DFT results

the reaction CH3CH2I* → CH3CHI* + H* on Ir(111) precovered with 2.5 Me-amd per nm² (1.61 nm² cell, Me-amd: N,N'-dimethylacetamidinate) was studied in r²SCAN+rVV10//rev-vdW-DF2 (remark: the same calculation in rev-vdW-DF2 missed its lab check on clean surfaces' barriers; any barrier to entering the layer is left out), where its transition-state energy relative to the gas-phase reactant equals 0.02 eV.
Within r²SCAN+rVV10//rev-vdW-DF2, the surface reaction HCOOH* → COOH* + H* over Rh(111) at a Me-amd coverage of 2.5 per nm² (1.57 nm² cell, Me-amd: N,N'-dimethylacetamidinate) (remark: the same calculation in rev-vdW-DF2 missed its lab check on clean surfaces' barriers; the barrier may be too high, as the path starts above the reactants' lowest state; any barrier to entering the layer is left out; the slab's lower magnetic state isn't used) is found to have a transition-state energy relative to the gas-phase reactant of -0.75 eV.